According to DFT-r2SCAN, the F<sub>i</sub> defect in Cu<sub>2</sub>O (cuprous oxide) in Pn-3m, No. 224 has a distance between F and its nearest neighbor Cu in the 0 charge state of 1.95 Å and a distance between F and its nearest neighbor Cu in the -1 charge state of 2.11 Å.